When the P_In–V_In pair in InP (charge 0, spin 1/2, about Cs symmetry, nucleus: P with 4 P at 2.18 to 2.27 Å, part of the defect, 6.6 Å from the atom with the most spin) is calculated with r2SCAN on HSE06 geometries (remark: a lower, rearranged state exists; the isotropic part lacks core polarization), the A_iso(³¹P) is -3.58 MHz and the b(³¹P) (A∥ = a + 2b) is 0.36 MHz.
We ran PBEsol on HSE06 geometries on the N_P–V_Ga pair in GaP (charge -1, spin 1, about C3v symmetry, nucleus: P with 4 Ga at 2.36 to 2.37 Å, 3.92 Å from the atom with the most spin, mean of 3 alike) (remark: the isotropic part lacks core polarization; in a test radical the isotropic part was over 25% off the all-electron value) and found that its A_iso(³¹P) is 10.9 MHz and its b(³¹P) (A∥ = a + 2b) is 6.82 MHz.
When the P_Si–H_i pair in zinc-blende SiC (3C polytype, charge +1, spin 1/2, about C3v symmetry, nucleus: P with 1 H at 1.72 Å and 3 C at 1.77 Å, part of the defect and with the most spin) is calculated with r2SCAN on HSE06 geometries (remark: this charge is never the stable one; the isotropic part lacks core polarization), the A_iso(³¹P) is 432 MHz and the b(³¹P) (A∥ = a + 2b) is 175 MHz.